First-principles data

Formula; System; Functional; Remark; Vibrational frequency in the harmonic approximation [cm^-1]
α-cristobalite SiO2(101) surface with 4.9 single silanol groups per nm²; band of the Si-O stretch of OH bonded to Al and Si (one mode per cell) at the reacting site after the step O-SiMe3* + Al2Me6 → O-Al2Me5* + SiMe4 (earlier: SiMe3(NMe2) binds at O-H and loses NMe2 as HNMe2), 1.6 nm² per periodic cell; rev-vdW-DF2; "such values missed their lab check in r2SCAN+rVV10; the product may have lower forms"; 801